Relaxed structures from a DFT study of the reaction Zn (adatom) + In (top layer) → Zn (top layer) + In (adatom) (an adatom's exchange into the top layer) on clean InP(110)

They can include metastable forms and reference structures, such as a clean host or a free molecule. Learned potentials proposed many of the starting structures, and made any amorphous part.

A slab (H12In30P30Zn), relaxed in r2SCAN+rVV10 with the first 24 atoms held:
73
Lattice="12.4857 0 0 0 11.7716 0 0 0 25" pbc="T T F"
H 0 1.01 6
H 4.162 1.01 6
H 8.324 1.01 6
H 0 6.896 6
H 4.162 6.896 6
H 8.324 6.896 6
H 2.081 3.589 6.261
H 6.243 3.589 6.261
H 10.405 3.589 6.261
H 2.081 9.475 6.261
H 6.243 9.475 6.261
H 10.405 9.475 6.261
In 0 0 7.429
In 4.162 0 7.429
In 8.324 0 7.429
P 2.081 4.414 7.429
P 6.243 4.414 7.429
P 10.405 4.414 7.429
In 0 5.886 7.429
In 4.162 5.886 7.429
In 8.324 5.886 7.429
P 2.081 10.3 7.429
P 6.243 10.3 7.429
P 10.405 10.3 7.429
P 4.159 1.406 9.52
P 8.331 1.394 9.529
P 12.482 1.386 9.537
In 2.069 2.867 9.483
In 6.251 2.866 9.48
In 10.409 2.871 9.483
P 4.161 7.269 9.526
P 8.329 7.273 9.542
P 12.484 7.271 9.541
In 2.083 8.745 9.475
In 6.24 8.739 9.464
In 10.41 8.754 9.485
P 6.247 10.234 11.544
P 2.064 4.291 11.602
P 6.249 4.289 11.595
P 10.399 4.281 11.617
In 4.152 5.75 11.557
In 8.326 5.776 11.589
In 12.476 5.779 11.591
P 2.081 10.196 11.587
P 10.42 10.201 11.605
In 0.015 11.698 11.605
In 4.146 11.695 11.561
In 8.345 11.69 11.581
P 4.155 1.446 13.632
P 4.154 7.205 13.608
In 6.193 8.703 13.584
P 0.045 1.409 13.706
P 8.293 1.376 13.693
P 0.005 7.269 13.675
P 8.308 7.269 13.681
In 2.115 8.708 13.698
In 10.4 8.72 13.722
In 10.41 2.838 13.78
In 6.229 2.933 13.799
In 2.115 2.977 13.836
In 8.386 11.243 15.33
In 4.041 11.341 15.255
In 12.474 11.251 15.319
In 0.049 5.397 15.376
In 8.33 5.362 15.354
In 4.239 5.757 15.777
P 6.148 10.063 15.833
P 6.246 4.163 16.002
P 10.435 4.154 15.977
P 2.165 4.255 16.04
P 2.079 9.984 15.955
P 10.414 9.964 15.991
Zn 5.006 8.093 16.691
